## Be₂Fe₅P in #69
r²SCAN results
ρ_calc: 6.53 g/cm^3
E_hull (compound itself excluded from the hull): 45 meV atom⁻¹
cohesive energy per atom: 4.46 eV per atom
Fermi-level density of states: 0.42 per eV per atom

## FeAg₂NaF₆ in #225
r²SCAN+U results
ρ_calc: 5.10 g/cm^3
E_hull (compound itself excluded from the hull): 61 meV atom⁻¹

## NaLiWO4 in Cmcm
GGA-PBE results
ρ_calc: 4.64 g/cm^3
E_hull (compound itself excluded from the hull): 21 meV atom⁻¹
cohesive energy per atom: 5.57 eV per atom

## PtCo₂Cs₂Se₄ in #69
r²SCAN+rVV10 results
ρ_calc: 6.16 g/cm^3
E_hull (compound itself excluded from the hull): 58 meV atom⁻¹
cohesive energy per atom: 3.88 eV per atom

## BiSrO₂Br in #11
vdW-DF3-opt2 results
ρ_calc: 5.94 g/cm^3
E_hull (compound itself excluded from the hull): 26 meV atom⁻¹

## BiMgLi₂ in #216
r²SCAN results
ρ_calc: 4.62 g/cm^3
E_hull (compound itself excluded from the hull): 213 meV atom⁻¹
Fermi-level density of states: 0.27 per eV per atom

## TaHgKTe₄ in #23
r²SCAN results
ρ_calc: 5.59 g/cm^3
cohesive energy per atom: 3.12 eV per atom

## PtYCl₇ in #146
r²SCAN+rVV10 results
ρ_calc: 3.63 g/cm^3
E_hull (compound itself excluded from the hull): 41 meV atom⁻¹
cohesive energy per atom: 3.70 eV per atom

## ordered Fe₂Ga₀.₇₅Al₀.₂₅ in #71
r²SCAN results
ρ_calc: 7.61 g/cm^3
cohesive energy per atom: 4.19 eV per atom
Fermi-level density of states: 0.608 per eV per atom

## triclinic CuWO4 in P-1
r²SCAN results
ρ_calc: 7.74 g/cm^3
E_hull (compound itself excluded from the hull): 2 meV atom⁻¹
cohesive energy per atom: 5.67 eV per atom
observed: density 7.5 g/cm³ (298 K)

## In₂TlCs₄ in #87, spin-restricted
GGA-PBE results
ρ_calc: 3.75 g/cm^3
cohesive energy per atom: 1.41 eV per atom
Fermi-level density of states: 0.78 per eV per atom

## Li5CuS3 in Pm
r²SCAN results
ρ_calc: 2.38 g/cm^3
E_hull (compound itself excluded from the hull): 94 meV atom⁻¹
cohesive energy per atom: 3.50 eV per atom

## rock-salt strontium telluride in #225
r²SCAN results
ρ_calc: 4.74 g/cm^3
cohesive energy per atom: 4.07 eV per atom
observed: density 4.83 g/cm³ (rock-salt), cohesive energy 165 kcal/mol, or 3.58 eV per atom

## FrCsPdBr4 in Pmmm
r²SCAN+rVV10 results
ρ_calc: 4.44 g/cm^3
E_hull (compound itself excluded from the hull): 25 meV atom⁻¹

## AlYbSi in #187
r²SCAN results
ρ_calc: 6.16 g/cm^3
cohesive energy per atom: 3.97 eV per atom
Fermi-level density of states: 0.525 per eV per atom

## PbP₂O₆ in #2
r²SCAN+rVV10 results
ρ_calc: 4.85 g/cm^3
observed: PbP2O6 (amorphous): density 5 g/cm³ (melt-quenched glass)